Calculated properties

According to HSE12s, intermetallic FePt2 [I41/amd] (ferromagnetic) has a calculated band-gap energy of 0.00 eV.

At the PBEsol+DMFT level, Co2V2Se3S3 [Pm] shows a calculated band-gap energy of 0.00 eV.

At the HSE06 level, Ag6SnSO8 [I41/amd] (+2% biaxial strain in the (110) plane) shows a calculated band-gap energy of 0.59 eV.

According to HSE06@PBE, zirconium hafnium oxide (Zr3HfO8) [Pmm2] (applied [100]–[010] shear of +1.5%) has a calculated band-gap energy of 6.16 eV.

According to HSE06, Al7P6Sb [Cm] (+0.75% uniaxial strain along [010]) has a calculated band-gap energy of 1.27 eV.

At the BEEF-vdW level, intermetallic Ni2RhAl5 [Imm2] shows a calculated band-gap energy of 0.00 eV.

At the HSE06 level, intermetallic Co2AuAl4 [Imm2] shows a calculated band-gap energy of 0.00 eV.

At the GFN1-xTB (tight binding) level, ZrSi3C4 [Amm2] shows a calculated band-gap energy of 1.22 eV.

At the GAM level, Cu2HgSnS2Se2 [C2] shows a calculated band-gap energy of 0.00 eV.

According to r2SCAN, AuAg8 [I4/mmm] (+1.5% biaxial strain in the (001) plane, other dimensions held) has a calculated band-gap energy of 0.00 eV.

According to vdW-DF-cx, AgCu7O4 [C2/m] has a calculated band-gap energy of 0.47 eV.

According to HSE06, CaCu4SbAs [Cmmm] has a calculated band-gap energy of 0.00 eV.